1. cubic indium oxide, vacancy–Mo defect pair (V_In–Mo_In), charge +1, spin 1/2, on the In site with 6 O at a mean 2.18 Å and the In site with 6 O at a mean 2.19 Å, about C1 symmetry, nucleus: In with 6 O at 2.15 to 2.20 Å, 4.51 Å from the atom with the most spin: r2SCAN on HSE06 geometries (remark: this charge is never the stable one; the isotropic part lacks core polarization) Fermi contact hyperfine parameter a of ¹¹⁵In -33.3 MHz, anisotropic ¹¹⁵In hyperfine interaction constant b (A∥ = a + 2b) 1.45 MHz